First-principles data

r²SCAN ΔSCF gives a Zn atom (with a share of the trapped electrons; neighbours O at 2.00, 2.00 and 2.15 Å; nearest metal Zn at 2.35 Å; 3.92 Å from the defect) at interstitial H (charge -1; as a hydroxyl; nearest metals Zn at 2.2 Å, In at 2.5 Å, Zn at 2.5 Å, Zn at 2.6 Å and Zn at 2.7 Å) in amorphous In-Zn oxide (In:Zn = 1:2) (remark: not checked against measurements; a learned potential made the glass; it may ionize in a larger cell; metals trap two of the electrons, and in HSE06 such forms are almost never as stable as charge +1; includes a lasting rearrangement of the glass; without the cell's charged background, about 0.2 eV higher per unit of positive charge) a core-level Zn 2p binding-energy shift (relative to its element's mean in the defect-free film) of 0.17 eV.